First-principles data

YAG (Y3Al5O12) (space group Ia-3d), Cd on Al's site, on the 16a site with 6 O neighbours at a mean 1.92 Å; DD-RSH-CAM (remark: a lower state may be missing; a charge may not be stable; the host's gap may be too wide; this method missed its lab check); transition level above valence band (+1/0) 1.74 eV; transition level below conduction band (+1/0) 6.34 eV; transition level above valence band (0/-1) 1.87 eV; transition level below conduction band (0/-1) 6.21 eV
As vacancy close to the GaAs(110)/HfO2 interface, GaAs side of interface 1 (upper (110) face, against HfO2), 0.9 Å deep, coordinated by 3 Ga + 1 Hf; HSE06 (remark: one site in one model; a metastable level; includes a wider rearrangement of the stack; not converged with the cell's size; this method missed its lab check; includes rebonding); vertical level above valence band of GaAs (charge 0 to -1) 1.33 eV; relaxation energy after the vertical transition (charge 0 to -1) 0.81 eV; vertical level above valence band of GaAs (charge -1 to 0) -0.33 eV; relaxation energy after the vertical transition (charge -1 to 0) 0.84 eV; mass-weighted displacement ΔQ between the charge states (0/-1) 17.1 amu^½ Å
clean RuAl(110) surface, ordered monolayer of the thiol C6HF5S (R-SH → RS* + ½ H2, R = pentafluorophenyl), molecular coverage 2.66 nm⁻², 1 per periodic cell; r2SCAN+rVV10 on rev-vdW-DF2 geometries (remark: this kind of calculation missed its lab check; r2SCAN+rVV10's magnetism here may be an artefact; such changes were mostly too negative; a packing with broken molecules is lower, so the layer may not last); change in work function on coating 0.17 eV
substitutional Ga on the Si site near the interface of SiO2 on the polar faces of Al0.25Ga0.75N, interface 2, Al0.25Ga0.75N (000-1) (N face)/amorphous SiO2, d = 5.8 Å into the SiO2, site bonded to 4 O atoms; HISS (remark: one site in one model; a metastable level in HSE06; the same calculation in HSE06 missed its lab check); transition level above valence band of Al0.25Ga0.75N (0/-1) 1.11 eV
antipolar orthorhombic (Pbca) HfO2 with Y on 6.25% of the cation sites and P on 6.25% of the cation sites, stress-free, one quasi-random Hf28Y2P2O64 cell; r2SCAN (remark: not checked against measurements); energy relative to the polar Pca21 phase 15.5 meV per formula unit
HfO2 (space group Pca21, orthorhombic), (Sc(Hf) + Al(Hf)) complex, charge -1, spin 1/2, about C1 symmetry, nucleus: Hf with 7 O at 2.03 to 2.29 Å, 2.29 Å from the atom with the most spin; r2SCAN on HSE06 geometries (remark: this charge is never the stable one; the electron may be partly the host's own; the isotropic part lacks core polarization); isotropic ¹⁷⁷Hf hyperfine coupling a -9.24 MHz; axial ¹⁷⁷Hf hyperfine coupling b (A∥ = a + 2b) -0.22 MHz
single interstitial Zr atom in a-Ta50Si20N30, seeded in the largest open-volume sites and relaxed, site-averaged; RPBE on r2SCAN geometries (remark: not checked against measurements; a learned potential made the glass); solution energy (against bulk Zr) -0.49 eV
NH3 adsorbed on Rh(211) precovered with 1.7 acac per nm², 1.78 nm² cell, acac: acetylacetonate; r2SCAN+rVV10//rev-vdW-DF2 (remark: the same calculation in rev-vdW-DF2 missed its lab check on clean surfaces; the slab's lower magnetic state isn't used); adsorption energy (negative if bound) -1.49 eV
La-doped antipolar orthorhombic Pbca Hf0.5Zr0.5O2 with 12.5% La on the cation sites and 3.12% charge-compensating O vacancies on the O sites, in-plane cell vectors of the polar phase's (111) plane scaled by 0% biaxial strain, own orientation of lowest energy, one special quasi-random Hf14Zr14La4O62 cell; r2SCAN (remark: not checked against measurements); shortest edge of the pseudocubic cell 5.095 Å; middle edge of the pseudocubic cell 5.186 Å; longest edge of the pseudocubic cell 5.303 Å
HI_ads + O_ads -> OH_ads + I_ads on Ti5Si3(0001) (mixed Si/Ti-terminated); harmonic transition-state theory on rev-vdW-DF2 (remark: this method missed its lab check on barriers; the program warned about an electronic state; an adsorbed atom has sunk below the surface; the barrier may be far too high, as the path may not begin at the reactant's lowest pose); log10 of the forward rate constant in s⁻¹ (200 °C, per site at unit coverages) 5.3; log10 of the forward rate constant in s⁻¹ (300 °C, per site at unit coverages) 6.6; log10 of the forward rate constant in s⁻¹ (400 °C, per site at unit coverages) 7.6
complex of one oxygen vacancy and 2 hydrogen atoms near the interface of Si4O5N2 on Si(001), 4.7 Å deep in a-Si4O5N2, measured from interface 1; HISS (remark: one site in one model; its depth differs with its charge; not checked against measurements); binding energy (positive if bound) relative to 2 free H atoms (charge 0 before and after) 7.55 eV; binding energy (positive if bound) relative to 2 free H atoms (Fermi level at the CBM of Si) 7.55 eV
initially unpassivated niobium (110) surface with fluorine adsorbed to an areal density of 4.3 atoms/nm², lateral cell area of 0.92 nm²; r2SCAN+rVV10; mean Bader charge (added F bonded to 3 Nb) -0.79 e; mean F-Nb bond length (added F bonded to 3 Nb) 2.240 Å
reaction CHCHCCHCCHCH* → CHCHCCHC* + C2H2* on Al/Cu-terminated η2-CuAl(001) (axes b < c < a); rev-vdW-DF2 (remark: this method missed its lab check); activation barrier from the adsorbed reactant 2.17 eV
clean W(110) surface, surface W atom (bonded to 10 W, and to Cl and Ti of the adsorbate; 0.1 Å above the adsorbate-free surface's top heavy atom; one of 3 alike) beside the adsorbed product of the step TiCl4 → TiCl3* + Cl*, adsorbed at an areal density of 0.88/nm²; r2SCAN ΔSCF on r2SCAN+rVV10 geometries (remark: its lab check passed, but had no case like this; the product may have lower forms); core-level W 4f7/2 binding energy (from the Fermi level, calibrated to one measured line) 31.29 eV; core-level W 4f7/2 binding-energy shift (relative to the substrate's own line) -0.10 eV; initial-state part of the W 4f7/2 shift (relative to the substrate's own line) 0.02 eV; final-state (screening) part of the W 4f7/2 shift (relative to the substrate's own line) -0.12 eV
clean (1-102)-oriented α-Al2O3 surface, surface Al atom (bonded to 5 O, and to S of the adsorbate; 0.2 Å below the adsorbate-free surface's top heavy atom) beside intact adsorbed EtSH, adsorbed at an areal density of 0.82/nm²; PBEsol ΔSCF on r2SCAN+rVV10 geometries (remark: its lab check passed, but had no case like this; at best metastable, as a reacted form is lower); core-level Al 2p3/2 binding-energy shift (relative to the substrate's own line) -0.02 eV
shorted capacitor of polar (Pca21) Hf0.5Zr0.5O2 (001) on Ti-ended TiN(111) and under Al(111), 8 cation planes thick, ordered alloy, rock-salt TiN and fcc Al strained to fit the film, abrupt single-domain model, polarization counted from cubic fluorite, polarized toward the top interface, at the interface that the polarization points toward; r2SCAN+rVV10 (remark: not checked against measurements; the top electrode is strained by up to 6.9%; an electrode reconstructed); distance from the film's outermost cations to the electrode's first plane 2.41 Å; buckling of the electrode's first plane 0.27 Å; Bader charge of the nearer half of the electrode 1.44 e/nm²; mean Bader charge of the film's outermost O -1.47 e; greatest height of the film's O beyond its outermost cations 0.44 Å